First-principles data

With r2SCAN meta-GGA, we obtain for La6RuIrAu2 (P21/c) a formation energy of -0.64 eV/atom.

Calculations on PdIn₆Sb₂ (P-62m, no. 189) with r2SCAN+rVV10 yield a formation energy of -0.14 eV/atom.